Computed values

## hexagonal Os (P63/mmc, hexagonal), vacancy-mediated Be diffusion, on Os's site, paired with a vacancy of Os
optB86b-vdW on r²SCAN geometries results
remark: not checked against measurements
3D migration barrier: 2.30 eV
highest transition-state energy among the impurity hops, referenced to the ground-state impurity–vacancy complex: 0.47 eV
vacancy–solute binding energy, positive for attraction: 0.26 eV

## the Mo vacancy on Si-terminated C11b MoSi2(112), top atoms shifted to the lowest form found in the cut's own cell
PBEsol results
remark: the same calculation in r2SCAN missed its lab check on pure metals' adatoms; its lowest form is Si vacancy plus Mo vacancy plus Si adatom; a lower path may exist; a lower form of the defect may exist; may depend on the cell's size; may not be converged with the cell's size; this form of the face wouldn't be stable in equilibrium
activation energy for migration along [11-1]: 4.41 eV
Ea of diffusion ∥ [11-1], formation energy included, stoichiometric crystal at 300 °C: 5.98 eV
migration barrier along [11-1] relative to the lowest metastable state on the path: 4.05 eV

## hexagonal MoC (P-6m2, hexagonal), Rh hopping between interstitial positions
PBEsol on r²SCAN geometries results
remark: not checked against measurements
in-plane migration barrier, (001) plane: 1.06 eV
Em (3D), upper bound: 3.15 eV
highest saddle-point energy along the Rh diffusion path relative to bulk Rh: 9.93 eV
energy of the true interstitial relative to the lowest-energy configuration, in which it occupies a host site: 0.36 eV
diffusion barrier between interstitial sites, excluding paths that rest on a host atom's site: 2.79 eV

## cubic C (Fd-3m, cubic), Ru hopping between interstitial positions, path: the lowest for long-range travel, charge 0
r²SCAN results
remark: a change of spin could lower the barrier
activation energy for migration: 4.24 eV

## cubic TiN (Fm-3m, cubic), vacancy-mediated Os diffusion, on Ti's site, paired with a vacancy of Ti
RPBE on r²SCAN geometries results
remark: not checked against measurements; activation energies built on it missed their lab check
3D migration barrier: 3.27 eV
highest transition-state energy among the impurity hops, referenced to the ground-state impurity–vacancy complex: 3.20 eV

## tetragonal IrO2 (P42/mnm, tetragonal), vacancy-mediated Rh diffusion, on Ir's site, paired with a vacancy of Ir
optB86b-vdW on r²SCAN geometries results
remark: not checked against measurements; activation energies built on it missed their lab check
diffusion barrier along [1-10]: 4.37 eV
in-plane (001) migration barrier, upper bound: 4.48 eV
Em (3D), upper bound: 4.60 eV
highest transition-state energy among the impurity hops, referenced to the ground-state impurity–vacancy complex: 4.03 eV

## cubic ZrC (Fm-3m, cubic), vacancy-mediated Ge diffusion, on C's site, paired with a vacancy of C
optB86b-vdW on r²SCAN geometries results
remark: not checked against measurements; activation energies built on it missed their lab check
3D migration barrier: 3.08 eV
highest transition-state energy among the impurity hops, referenced to the ground-state impurity–vacancy complex: 3.04 eV

## InP, Pd hopping between interstitial positions, path: the lowest for long-range travel, charge 0
r²SCAN results
activation energy for migration: 0.58 eV

## TiSi2 (Fddd), Os migration by the interstitial mechanism, axes a < b < c
r²SCAN results
remark: not checked against measurements
diffusion barrier along [110]: 0.50 eV
3D migration barrier: 0.64 eV
highest saddle-point energy along the Os diffusion path relative to bulk Os: 3.20 eV

## hexagonal TaB2 (P6/mmm, hexagonal), Ga hopping between interstitial positions
optB86b-vdW on r²SCAN geometries results
remark: not checked against measurements
in-plane migration barrier, (001) plane: 2.80 eV
Em (3D), upper bound: 3.98 eV
highest saddle-point energy along the Ga diffusion path relative to bulk Ga: 11.16 eV
energy of the true interstitial relative to the lowest-energy configuration, in which it occupies a host site: 3.73 eV
diffusion barrier between interstitial sites, excluding paths that rest on a host atom's site: 0.30 eV

## diffusion of the pair of substitutional Si and a vacancy on Al sites in bulk θ-CuAl2
PBEsol results
remark: the same calculation in r2SCAN missed its lab check
diffusion barrier: 0.78 eV

## cubic Au (Fm-3m, cubic), vacancy-mediated Ca diffusion, on Au's site, paired with a vacancy of Au
r²SCAN results
remark: not checked against measurements
3D migration barrier: 0.42 eV
highest transition-state energy among the impurity hops, referenced to the ground-state impurity–vacancy complex: 0.30 eV
vacancy–solute binding energy, positive for attraction: 0.09 eV